Calculated properties

formula, space group, system, theory, remark, result
PdF4, I41md, "(100) surface, 6.6 Å film", PBE, -, ionization energy 8.71 eV
WO3, P4/nmm, "P substituting for O (next to 1 W), under -0.8% of biaxial strain in the (001) plane, 1 in 24", LDA, "doubtful: the moment doesn't fit the electron count, so bands are partly filled on this k-mesh", calculated highest occupied to lowest unoccupied eigenvalue gap 0.000 eV